tetragonal Ag-Pd-Ni-Sn compound Ag4PdNiSn2 in P-4m2, #115
functional: SCAN
calculated E_gap: 0.00 eV

trigonal InGaAlN3 (indium gallium aluminum nitride) in P3m1, #156, under uniaxial strain of +1.2% in the [11-20] direction
functional: DFT (PBEsol)
lattice constant a: 3.266 Å
lattice parameter c: 16.05 Å
ρ: 5.636 g cm⁻³
mean NN distance: 1.948 Å
d_min(Ga–first shell): 1.923 Å
longest Ga–X distance (X = first-shell neighbor): 1.994 Å

tetragonal ordered Sr0.5Ca0.5RuO3 in I-42m, #121
functional: DFT (PBE)
remark: doubtful
maximum local spin moment: 1.333 μB

tetragonal Ag2MnGeTe4 in I-42m, #121
functional: DFT (PBEsol)
remark: not the ground state
heat of formation: 0.17 eV atom⁻¹

hexagonal tantalum arsenide in P6_3mc, #186
functional: r2SCAN meta-GGA
density of states N(E) averaged over approximately EF ± 0.2 eV: 1.143 states/eV per atom
⟨vF⟩: 3.807 10⁵ m/s

C40 vanadium disilicide, under biaxial strain of -4.5% in the (10-10) plane
functional: DFT-LDA
density of states N(E) averaged over approximately EF ± 0.2 eV: 0.503 states/eV per atom
strain energy Es: 86.04 meV/atom
mean biaxial stress (tension positive): -27.05 GPa

Sc2InAlN4 in P2/m, -2% biaxial strain in the (010) plane
functional: DFT (PBE)
longest N–X distance (X = first-shell neighbor): 2.285 Å
lattice strain perpendicular to the (010) planes: 1.124 %

PdP2 in C2/c
functional: DFT (PBEsol)
calculated Eg^dir: 0.547 eV

orthorhombic HCoSe2 in Cmcm, #63, pressure: 2.5 GPa
functional: PET-OMat-S (machine-learned potential)
volume: 16.3 A^3/atom

monoclinic NaMg4LaP4 (sodium magnesium lanthanum phosphide) in P2/m, #10
functional: PET-OMat-S+D3(BJ) (machine-learned potential)
heat of formation: -0.87 eV atom⁻¹

SnSe, sheet, +1% biaxial strain in its plane
functional: DFT (PBE)
CBM depth below vacuum: 3.43 eV

Mo3WS8 in Pmm2, +1.6% biaxial strain in the (010) plane, other dimensions held
functional: PBE+D3(BJ)
calculated E_gap: 0.75 eV